tetragonal scheelite BiVO4 [I41/a]; DFT-LDA; E_form: -2.31 eV atom⁻¹
monoclinic MnNi2Pt [C2/m, No. 12]; r²SCAN; mean density of states in a window of roughly ±0.4 eV centred on EF: 0.627 states/eV per atom; spin polarization around the Fermi energy: -22.36 %; largest atomic spin magnetic moment: 3.804 μ_B
orthorhombic Hf2N2S [Immm, No. 71]; PET-MAD-S 1.6 (machine-learned potential); V/N: 16.6 Å3/atom
orthorhombic GePt3Si2Ti3 [Imm2, No. 44]; HSE; V/N: 16.9 Å3/atom
trigonal Al2Mg2Se5 [P-3m1, No. 164]; PBEsol+D3(BJ); theoretical direct band gap: 1.201 eV
manganese aluminum boride MAB phase, +3% biaxial strain in the (001) plane; PBEsol+SOC; net magnetization: 0.21 μB/atom
monoclinic Se4SnTi [C2/m, No. 12], -1.2% biaxial strain in the (100) plane; r²SCAN+D3(BJ); mean density of states in a window of roughly ±0.2 eV centred on EF: 0.245 states/eV per atom; E_strain: 2.020 meV/atom; mean in-plane stress σ∥ (positive = tensile): -1.173 GPa
TiMoN [Pmn21]; r²SCAN; E_form: -0.99 eV atom⁻¹